DFT results

compound; symmetry; case; method; result
hexagonal TiPdAl; P6_3/mmc, No. 194; -; DFT (r2SCAN); volume 15 Å³/atom
monoclinic C6H2F4O2; P2_1/c, No. 14; +3% biaxial strain in the (010) plane; HSE06+D3(BJ); electron effective mass 0.62 m_e